Calculated properties

r2SCAN predicts that Mg3Se2S in Cmc21, #36 has a shear modulus μ of 18 GPa and a tensile modulus of 50 GPa.

r²SCAN+rVV10 predicts that the hexagonal TaB2(10-11)/monoclinic As2S3(010) interface (remark: this method failed a lab check: work of separation) has a work per unit area to separate the interface into two free surfaces of 0.786 J/m2.